First-principles data

Formula; Space group; Method; Remark; Result
YHg2Al2; I4/mmm; PET-MAD-S 1.6 (machine-learned potential); -; "elastic constant C44 26.40 GPa; Poisson's ratio (Hill average) 0.356; longitudinal speed of sound in a polycrystal 3.893 km/s; transverse speed of sound in a polycrystal 1.841 km/s; elastic Debye temperature 222.0 K"
Ir7In; Fm-3m; r2SCAN+rVV10; doubtful: it includes the strain energy of another functional's geometry; formation energy 0.01 eV/atom
Ag2HgSiSe4; Pmn21; PET-OMAD-S (machine-learned potential); without LO-TO splitting; highest zone-center phonon 407 cm-1
CuSi; P63/mmc; OFR2; -; formation energy 0.41 eV/atom